Computed values

HSE06-D3(BJ)//r2SCAN+rVV10 gives bis(2,4-dimethylpentadienyl)ruthenium adsorbed on amorphous SiO2 with 4.1 OH per nm² (1.45 nm² cell) (remark: not checked against measurements; one patch of a glass that a learned potential made; the slab has a lower form) a molecular adsorption energy (negative if bound) of -1.37 eV.
rev-vdW-DF2//r2SCAN+rVV10 predicts that (2,4-dimethylpentadienyl)(ethylcyclopentadienyl)ruthenium adsorbed on a full inhibitor layer of butylphosphonic acid (bound by BuPO3H2 → PC4H10O3* + ½ H2; 5.7 per nm²), less one molecule per cell, on clean Ru(0001) surface (1.57 nm² surface unit cell) (remark: not checked against measurements; the reference layer relaxed to a lower form) has a molecular adsorption energy (negative if bound) of -0.50 eV.
optB88-vdW//r2SCAN+rVV10 predicts that dichlorobis(cyclopentadienyl)hafnium adsorbed on a full inhibitor layer of acetylacetone (enol) (bound by Hacac + NH2* → C5H7O2* + NH3; 3.4 per nm²), less one molecule per cell, on a-Si3N4 with 4.3 NH2/nm² and 4.3 NH/nm² (1.16 nm² surface unit cell) (remark: not checked against measurements; one patch of a glass that a learned potential made; the slab has a lower form) has a molecular adsorption energy (negative if bound) of -1.27 eV.
optB88-vdW//r2SCAN+rVV10 predicts that WCl5 adsorbed on a full inhibitor layer of (dimethylamino)trimethylsilane (bound by SiMe3(NMe2) + H* → SiC3H9* + C2H7N; 2.7 per nm²), less one molecule per cell, on amorphous Al2O3 with 7.2 OH/nm² (1.11 nm² surface unit cell) (remark: not checked against measurements; one patch of a glass that a learned potential made; the slab has a lower form) has a molecular adsorption energy (negative if bound) of -1.69 eV.
optB88-vdW//r2SCAN+rVV10 gives 2,2,6,6-tetramethyl-3,5-heptanedione (enol) adsorbed on clean (100) surface of TiN (1.78 nm² surface unit cell) (remark: not checked against measurements) a molecular adsorption energy (negative if bound) of -2.16 eV.
r2SCAN+rVV10 predicts that (cyclopentadienyl)tris(dimethylamido)hafnium adsorbed on a full inhibitor layer of acetic acid (bound by AcOH → C2H3O2* + ½ H2; 7.4 per nm²) on bare W(110) (1.48 nm² cell) (remark: not checked against measurements) has a molecular adsorption energy (negative if bound) of -0.61 eV.
r2SCAN+rVV10 gives Mo(C6H6)2 adsorbed on amorphous HfO2 with 6.7 OH/nm² (1.19 nm² surface unit cell) (remark: not checked against measurements; a structure isn't fully relaxed; one patch of a glass that a learned potential made) a molecular adsorption energy (negative if bound) of -1.17 eV.